Computed values

1. a-HfO₂ functionalized with OH at 6.7 groups/nm², F atom (in CHF2; bonded to C, and to Hf of the surface) of reacted CF2 (turned into CHF2 (with H from the slab, on Hf and O)), coverage = 0.84/nm2: PBEsol ΔSCF on r2SCAN+rVV10 geometries (remark: not checked against measurements; one small patch, and a learned potential made the glass; other products may be lower) core-level F 1s binding-energy shift (relative to F bonded to C in gaseous CF2) -4.68 eV